Fe2Co3Ga (space group P-3m1) by r2SCAN meta-GGA -> mean Bader atomic volume of iron 10.7 Å³, mean Bader atomic volume of cobalt 11.8 Å³, mean Bader atomic volume of gallium 11.7 Å³
B2 CaCd by r2SCAN meta-GGA -> mean Bader atomic volume of calcium 15.9 Å³, mean Bader atomic volume of cadmium 39.7 Å³